{"compound": "Sn2Pb2SeTe3", "space_group": "I4/mmm", "method": "TM", "remark": "doubtful: it includes the strain energy of another functional's geometry", "energy of formation [eV per atom]": -0.35}
{"compound": "GaNbF8", "space_group": "Cmmm, orthorhombic", "method": "rev-vdW-DF2", "energy of formation [eV per atom]": -2.90}
{"compound": "Ga2AlAs3", "space_group": "I-4m2, tetragonal", "system": "-2.4% equibiaxial strain in (001)", "method": "DFT-r2SCAN", "energy relative to the unstrained cell [meV/atom]": 10.79, "mean in-plane stress, positive in tension [GPa]": -3.198}
{"compound": "NaGaSSe", "space_group": "P3m1, trigonal", "method": "r2SCAN+D3(BJ)", "calculated band gap [eV]": 0.00}
{"compound": "LiNaBi2Ti4O12", "space_group": "Amm2", "method": "DFT-r2SCAN", "remark": "doubtful: two programs disagree under PBEsol", "mean electron mass [electron masses]": 0.70}
{"compound": "Ca6SnSiO2", "space_group": "P4/mmm", "method": "SevenNet-l3i5 (machine-learned potential)", "bulk modulus [GPa]": 61}
{"compound": "Pb5CdSe6", "space_group": "C2/m, monoclinic", "method": "DFT-r2SCAN", "remark": "doubtful", "mean electron mass [electron masses]": 0.20}
{"compound": "ordered BaMg0.75Zn0.25", "space_group": "P4/mmm, tetragonal", "system": "+1.2% equibiaxial strain in (001)", "method": "DFT-r2SCAN", "volume [Å³ per atom]": 40.1}
{"compound": "BaPbZr2O6", "space_group": "Amm2", "method": "PBEsol0", "calculated smallest direct gap [eV]": 5.378}
{"compound": "Sr3Ag2Zn2P4", "space_group": "P-3m1, trigonal", "system": "-2.4% equibiaxial strain in (10-10)", "method": "DFT-r2SCAN", "volume [Å³ per atom]": 21.5}
{"compound": "Ba2CuO2F", "space_group": "R-3m, rhombohedral", "method": "DFT-r2SCAN", "mean electron mass [electron masses]": 1.16}
{"compound": "Sr2PtCu", "space_group": "P63/mmc, hexagonal", "system": "+3% equibiaxial strain in (0001)", "method": "DFT (LDA)", "density of states within about 0.2 eV of the Fermi level [states/eV per atom]": 0.675}
{"compound": "C10H8BrNO2S", "space_group": "P-1", "method": "r2SCAN+D3(BJ)", "energy of formation [eV per atom]": -0.11}
{"compound": "Sc4BiSe3", "space_group": "Pmmm, orthorhombic", "system": "-1.2% strain applied along the [010] axis", "method": "DFT-HSE06", "calculated band gap [eV]": 0.00}
{"compound": "Ba2ZrS2Te2", "space_group": "I4/mmm, tetragonal", "method": "LAK", "calculated band gap [eV]": 0.43}
{"compound": "SrCdGeSe4", "space_group": "Ama2, orthorhombic", "method": "HLE17", "mean electron mass [electron masses]": 0.58}